DFT results

Calculations on ordered Sn$_{0.5}$Si$_{0.5}$O$_{2}$ (space group No. 166) with DFT (r2SCAN) (remark: doubtful: it includes the strain energy of another functional's geometry) yield an enthalpy of formation of -2.02 eV per atom.
Calculations on LiNaTa$_{2}$O$_{6}$ (space group No. 146) with DFT (r2SCAN) (remark: doubtful: it includes the strain energy of another functional's geometry) yield an enthalpy of formation of -2.88 eV per atom.
With DFT (r2SCAN), we obtain for CaPbTi$_{2}$O$_{6}$ (space group No. 99) (remark: doubtful: it includes the strain energy of another functional's geometry) an enthalpy of formation of -2.94 eV per atom.
With DFT (PBE), we obtain for In$_{3}$AlP$_{2}$As$_{2}$ (space group No. 160) an enthalpy of formation of -0.29 eV per atom.